Simulation summary

crystal	functional	result
InAlN (In fraction 0.3125)/AlGaN (Al fraction 0.75) interface, coherently strained to (10−10)-oriented Al0.125Ga0.875N	HSE06 with spin–orbit coupling	electron barrier from the first layer into the second 1.01 eV; calculated second layer's gap 4.60 eV
R-3m MgAl2Se4(0001) on Cmcm Ta3N5(001)	r2SCAN+rVV10 with HSE06 band edges	valence offset (film less substrate) -0.739 eV; conduction offset (film less substrate) -1.02 eV